Calculated properties

| Compound | Symmetry | Case | Functional | Remark | Surface energy γ [J/m^2] |
|---|---|---|---|---|---|
| K2Nb3F9 | P-1 | (10-1) surface | DFT-r2SCAN | - | 0.2 |
| PbHf<sub>2</sub>O<sub>5</sub> | #65 | (110) surface plane | DFT-r2SCAN | perhaps lowered by a distortion | 1.2 |
| NbIr | #51 | (011) surface plane | DFT-r2SCAN | - | 2.5 |
| Co<sub>3</sub>Ga | #194 | (11-20) surface plane | DFT-r2SCAN | - | 1.7 |
| IrB<sub>3</sub> | #194 | (10-11) surface plane | DFT-r2SCAN | - | 1.9 |
| InAl<sub>4</sub>Sb<sub>5</sub> | #44 | (152) surface plane | r2SCAN+rVV10 | - | 0.7 |
| orthorhombic MnCoGe | - | (100) surface plane | DFT-r2SCAN | - | 1.6 |
| MgCdBr<sub>4</sub> | #12 | (511) surface plane | DFT-r2SCAN | - | 0.1 |
| Rb<sub>2</sub>LiYI<sub>6</sub> | #225 | (331) surface plane | DFT-r2SCAN | - | 0.1 |
| Mn<sub>14</sub>FeGa | #65 | (111) surface plane | DFT-r2SCAN | - | 1.6 |
| Ca<sub>2</sub>AuGa<sub>7</sub> | #99 | (110) surface plane | DFT-r2SCAN | - | 0.9 |
| Chevrel-phase LaMo<sub>6</sub>Se<sub>8</sub> | - | (21-31) surface plane | DFT-r2SCAN | - | 0.6 |
| Bi3GeSe6 | Cmc21 | (350) surface | r2SCAN+rVV10 | perhaps lowered by a distortion | 0.3 |
| Tb<sub>2</sub>FeC<sub>4</sub> | #72 | (010) surface plane | DFT-r2SCAN | - | 1.0 |
| TaZn<sub>3</sub> | #221 | (100) surface plane | DFT-PBEsol | - | 2.2 |
| Zr2V3Ni | P63/mmc | (10-12) surface | DFT-r2SCAN | - | 2.3 |
| SrAl<sub>2</sub>Sb<sub>2</sub>O<sub>7</sub> | #155 | (10-11) surface plane | DFT-r2SCAN | - | 0.9 |
| Ca3Cu8Sn4 | P63mc | (11-20) surface | DFT-r2SCAN | - | 1.0 |
| ThHf<sub>2</sub>N<sub>4</sub> | #63 | (130) surface plane | DFT-r2SCAN | - | 1.3 |
| Hf<sub>4</sub>N<sub>5</sub> | #87 | (001) surface plane | DFT-r2SCAN | - | 1.4 |
| In2AsTe3 | Immm | (103) surface | RPBE | - | 0.0 |
| kesterite-type CuZn<sub>2</sub>InS<sub>4</sub> | - | (102) surface plane | DFT-r2SCAN | - | 0.6 |
| Y<sub>2</sub>Sc<sub>3</sub>Rh<sub>2</sub> | #12 | (001) surface plane | DFT-r2SCAN | - | 1.2 |
| Ta<sub>2</sub>Co<sub>3</sub>Si | #194 | (11-20) surface plane | DFT-r2SCAN | - | 2.8 |